Formula  Symmetry  Case  Theory  Result
Mg₃Sc₄Se₈  C2/m  -  r2SCAN  formation energy -1.71 eV/atom
C₂₂H₁₆Cl₂CuN₈O₈  P1̄  -  r²SCAN+rVV10  net magnetic moment 0.02 μB/atom
Ca₄In₃Si  Pmm2  -  r2SCAN  interband ε2 (3 eV) 9.8; interband ε2 (5 eV) 6.1
Gd₅Ru₂  C2/c  99Ru Mössbauer parameters  r2SCAN  isomer shift against Ru metal (Ru) 0.28 mm/s; quadrupole coupling (Ru) 0.42 mm/s; field gradient Vzz (Ru) 5.41 ×10²¹ V/m²; field gradient's asymmetry (Ru) 0.94
NH₄TlCl₄  I4₁/a  -  HSE06  calculated least direct gap 3.72 eV; calculated band gap with spin-orbit coupling 3.71 eV; calculated least direct gap with spin-orbit coupling 3.71 eV
calcium tartrate  C222₁  -  r2SCAN  bulk over shear modulus 2.32; longitudinal sound speed 6.12 km/s; transverse sound speed 3.20 km/s; mean sound speed 3.58 km/s; Debye temperature 511 K; minimum lattice thermal conductivity 1.6 W/(m K)
K₂PdVSe₄  Fddd  -  r²SCAN+rVV10  formation energy -0.97 eV/atom
BaAg₂Sn₂  I4/mmm  -  r2SCAN  mean Bader basin volume (Ba) 28.4 Å³; mean Bader basin volume (Ag) 25.5 Å³; mean Bader basin volume (Sn) 28.3 Å³
C₁₉H₂₄N₄O₂  P1  -  r²SCAN+rVV10  elastic constant (C11) 38.0 GPa; elastic constant (C12) 5.6 GPa; elastic constant (C13) 8.3 GPa; elastic constant (C22) 18.7 GPa; elastic constant (C23) 8.7 GPa; elastic constant (C33) 25.9 GPa
Fe10ZnAl5  I422  -  r2SCAN  formation energy -0.07 eV/atom
Li₃USn₂Se₆  C2/m  -  r2SCAN  hole mass (at 2° from a) 0.49 m_e; hole mass (along b) 0.68 m_e; hole mass (at 2° from the normal to the ab plane) 3.0 m_e
Pd₄Pt₃P₂  P1̄  -  r2SCAN  plasma frequency 3.05 eV; rms Fermi velocity 3.51 ×10⁵ m/s; resistivity times mean free path 20.5 ×10⁻¹⁶ Ω m²; lowest plasma frequency 2.79 eV; highest plasma frequency 3.29 eV; resistivity times mean free path along best axis 18.7 ×10⁻¹⁶ Ω m²